According to r2SCAN meta-GGA, the cerium hafnium zirconium nitride Ce2HfZrN4 (P2/m) has a formation energy per atom of -1.87 eV per atom.